Calculated properties

According to r2SCAN, Zr2Co3 (Fdd2) has a highest spin moment in any atom-centred sphere of 1.77 μ_B and an energy of the most stable non-altermagnetic spin configuration with respect to the most stable altermagnetic one of -41 meV per magnetic atom. At the r2SCAN level, Sc2ZrAu4Zn2 (Amm2) shows a bare intraband plasma frequency ħω_p of 3.20 eV, an unscreened plasma energy (minimum over polarisation directions) of 2.21 eV, a lowest plasmon energy ħω_pl of 12.21 eV, a quasi-static Q_LSPR (−ε1/ε2) at 633 nm of 0.10, a percentage of solar radiation absorbed by an opaque slab of 42 % and a daylight transmission at 10 nm thickness of 24 %. At the r2SCAN level, tetragonal Mg2Hf2Zr (I4/mmm) shows a bare intraband plasma frequency ħω_p of 3.76 eV, an unscreened plasma energy (minimum over polarisation directions) of 2.14 eV, a lowest plasmon energy ħω_pl of 14.65 eV, a quasi-static Q_LSPR (−ε1/ε2) at 633 nm of 0.37, a percentage of solar radiation absorbed by an opaque slab of 36 % and a daylight transmission at 10 nm thickness of 21 %. According to r2SCAN+rVV10, triclinic C14H9CuN6S (P-1) has a Cu 3d orbital occupancy per atom of 9.7, a Cu 3d-band center vs. VBM (occupied states) of -1.48 eV, a C 2p orbital occupancy per atom of 2.4, a C 2p-band center vs. VBM (occupied states) of -6.17 eV, a N 2p orbital occupancy per atom of 3.4 and a N 2p-band center vs. VBM (occupied states) of -4.99 eV. At the HSE06 level, hexagonal LiLa3SnS7 (P63) shows a computed minimum vertical gap between the valence and conduction bands of 3.34 eV, a computed energy gap including spin-orbit interaction of 3.07 eV and a computed lowest direct energy gap with spin–orbit effects of 3.29 eV. Measurements on it find a band gap of 2.4 eV (hexagonal). According to HSE06, orthorhombic Rb2NiSb2 (Cmcm) has a computed minimum vertical gap between the valence and conduction bands of 1.45 eV, a computed energy gap including spin-orbit interaction of 1.21 eV and a computed lowest direct energy gap with spin–orbit effects of 1.45 eV. At the r2SCAN level, monoclinic PdPtSbO6 (C2/c) shows an energy above the convex hull of 62 meV atom⁻¹, a cohesive energy of 4.11 eV/atom, a density ρ of 8.41 g/cm3 and a formation energy with SOC of -0.855 eV/atom. According to r2SCAN+rVV10, cubic Ca4SbTe3 (Pm-3m) has a 400–700 nm absorption cross section per volume of a sphere in water in the small-particle limit of 2.8 μm²/μm³ and a 700–1350 nm absorption cross section per volume of a sphere in water in the small-particle limit of 12 μm²/μm³. At the r2SCAN level, monoclinic BaSr2TeO6 (P21/c) shows a magnitude of e²qQ/h at the Sr site of 47.3 MHz, a max. NQR freq. (Sr) of 7.36 MHz, an EFG Vzz (Te) of 1.68 ×10²¹ V/m² and a η of the EFG at Te of 0.98. According to r2SCAN+rVV10, orthorhombic La3RuSb (Pnma) has a DOS at the Fermi level of 0.62 per eV per atom. According to r2SCAN, orthorhombic NpRu2RhB2 (Cmmm) has a ΔEf of -0.6 eV/atom. At the r2SCAN level, V2CrFe (P4/mmm) shows an imaginary part of the interband dielectric function at 3 eV of 25 and an imaginary part of the interband dielectric function at 5 eV of 11.